crystal & space group & method & result & measured \\
\hline
ordered ZnS$_{0.25}$Se$_{0.5}$Te$_{0.25}$ & C2/m & HSE06 & heat of formation -0.49 eV per atom & - \\
zinc-blende SeZn & F$\bar{4}$3m & PET-MAD-S 1.6 (machine-learned potential) & mean κ$_{lat}$ (T = 300 K) 21.65 W/(m·K); κ$_{l}$,avg (300 K, no isotope scattering) 23.09 W/(m·K) & thermal conductivity 19 W/(m K) (sphalerite) \\